Q: What does PET-OMat-S (machine-learned potential) give for WRh7 (Fm-3m)?
A: The polycrystalline longitudinal elastic wave velocity v_l is 5.802 km/s, the transverse acoustic velocity v_T in polycrystalline form is 3.254 km/s and the Debye temperature from elastic constants is 445.0 K.

Task: estimate the SCAN result for ScSn2TaO6 (Fm-3m).
Answer: hole effective mass (harmonic mean over directions) 0.408 m0 and median optical transition energy E_med 5.560 eV